{"formula": "perovskite phase of CaTiO3", "case": "(110)-oriented film under 0% biaxial strain, space group P-1, pseudocubic axes with a ≤ b, single domain, 0 K, constant strain", "xc": "DFT (LDA)", "remark": "the same calculation in r2SCAN+rVV10 missed its lab check; r2SCAN+rVV10 overestimates undoped CaTiO3's permittivity", "permittivity between fields of ±1 MV/cm (normal to the film)": 149, "polarization induced by 1 MV/cm (normal to the film) [μC/cm²]": 13.12, "energy density stored at 1 MV/cm (normal to the film) [J/cm³]": 5.87}
{"formula": "amorphous In-Ga-Zn oxide (In:Ga:Zn = 1:2:1)", "case": "Ga atom (bonded to 5 O; 2.49 Å from the defect) at interstitial H (charge -1; as H on metal; nearest metals Ga at 1.7 Å, Zn at 1.7 Å, Ga at 2.5 Å, Zn at 2.7 Å and Ga at 3.0 Å)", "xc": "HSE06 on r²SCAN geometries", "remark": "such values missed their lab check; a learned potential made the glass; usually not the lowest form at this charge; includes a lasting rearrangement of the glass", "quadrupole coupling C_Q of ⁷¹Ga [MHz]": -15.7}
{"formula": "(Ca, Zr) co-doped layered hexagonal GaN with 12.5% Ca and 12.5% Zr on the cation sites, layers held flat", "case": "0 GPa, Ga36Ca6Zr6N48 quasirandom supercell, single configuration", "xc": "DFT (LDA)", "remark": "not checked against measurements", "energy relative to the wurtzite phase [meV per formula unit]": 259.5}
{"formula": "(010)-oriented β-Ga2O3 with a hydroxylated surface, 5.8 terminal and 5.8 bridge-bonded OH per nm²", "case": "reaction O-H* + ZrCl4 → O-ZrCl3* + HCl (first ligand exchange), surface cell area 1.37 nm²", "xc": "rev-vdW-DF2//r²SCAN+rVV10", "remark": "not checked against measurements", "adsorption energy before reaction (negative if bound) [eV]": -2.08, "reaction energy (from the separated reactants to the separated products, at the best site found) [eV]": -1.59}
{"formula": "the gas-phase ligand exchange Ni(tmeda)Cl2 + Si2H6 → NiH(tmeda)Cl + SiH3SiH2Cl", "case": "tmeda: tetramethylethylenediamine", "xc": "transition-state theory with Eckart tunneling on r²SCAN-D4//ωB97X-D3(BJ)", "remark": "not checked against measurements", "log10 of the rate constant in cm³ molecule⁻¹ s⁻¹ (100 °C, high-pressure limit)": -25.2, "log10 of the rate constant in cm³ molecule⁻¹ s⁻¹ (200 °C, high-pressure limit)": -23.1, "log10 of the rate constant in cm³ molecule⁻¹ s⁻¹ (300 °C, high-pressure limit)": -21.8, "log10 of the rate constant in cm³ molecule⁻¹ s⁻¹ (400 °C, high-pressure limit)": -20.8}
{"formula": "3C-silicon carbide", "case": "Ba(C)", "xc": "DFT-HSE06", "zero phonon line (electron capture at charge +3) [eV]": 1.14, "relaxation energy (electron capture at charge +3) [eV]": 0.19, "mean phonon energy (electron capture at charge +3) [meV]": 81, "lower bound on the Huang Rhys factor (electron capture at charge +3)": 2.3, "classical barrier to nonradiative capture (electron capture at charge +3) [eV]": 1.19, "emission peak if radiative (electron capture at charge +3) [eV]": 0.95}
{"formula": "isolated slab with 6 metal-atom layers built from bulk ferroelectric Pca21 Hf0.5Zr0.5O2 in the (010) orientation", "case": "polar axis c, Hf and Zr in alternate planes, in-plane lattice relaxed, with areas as cut, bare", "xc": "HSE06 on r²SCAN+rVV10 geometries", "remark": "this method missed its lab check; the k-mesh can miss a band edge", "ionisation energy (from the bulk band edge, mean of both faces) [eV]": 8.57}
{"formula": "a Ga dangling bond (backed by three N) with Si in place of the Ga near the interface of Si3N4 on the polar faces of GaN", "case": "0.6 Å into the GaN from interface 1, the Ga face, (0001), of GaN against Si3N4", "xc": "DFT-HSE06", "remark": "one site in one model; this method missed its lab check", "transition level above valence band of GaN (+1/0) [eV]": 2.31}
{"formula": "alpha-cristobalite SiO2 (101) surface bearing 4.9 F per square nanometre", "case": "ligand transfer F* + Hhfac → hfac* + HF, which hands hfac to a top Si atom (originally bonded to 3 O and 1 F), surface unit cell of 1.63 nm²", "xc": "RPBE//r²SCAN+rVV10", "remark": "r2SCAN+rVV10 missed its lab check on barriers", "activation barrier (from the adsorbed state) [eV]": 1.80, "transition-state energy (relative to the separated reactants) [eV]": 2.12, "reverse barrier (from the adsorbed products) [eV]": 0.12, "overall barrier (largest rise from any state to a later one, desorption included) [eV]": 2.12}
{"formula": "gas-phase reaction Ag(OtBu) → Ag + OtBu", "xc": "a collision-limit estimate on CCSD(T)//PBE0-D3(BJ)", "remark": "not checked against measurements", "log10 of an upper bound on the high-pressure rate constant in s⁻¹ (200 °C)": -5.7, "log10 of an upper bound on the high-pressure rate constant in s⁻¹ (300 °C)": -1.8, "log10 of an upper bound on the high-pressure rate constant in s⁻¹ (400 °C)": 0.9}
{"formula": "the gas-phase dissociative electron attachment e⁻ + FeF3 → FeF2⁻ + F", "xc": "PBE0-D3(BJ)//ωB97X-D3(BJ)", "remark": "not checked against measurements", "thermochemical threshold energy at 0 K [eV]": 2.09}
{"formula": "clean Ir(111) surface", "case": "surface Ir atom (bonded to H and 9 Ir, and to Si of the adsorbate; 0.2 Å above the adsorbate-free surface's top heavy atom; one of 4 alike) beside reacted Si2H6 (split into H2Si2 (on Ir) and 4 × H (on Ir)), surface coverage 0.98 nm⁻²", "xc": "PBEsol ΔSCF on r²SCAN+rVV10 geometries", "remark": "its lab check passed, but had no case like this; other products may be lower", "core-level Ir 4f7/2 binding energy (from the Fermi level, calibrated to one measured line) [eV]": 60.70, "core-level Ir 4f7/2 binding-energy shift (relative to the substrate's own line) [eV]": -0.11}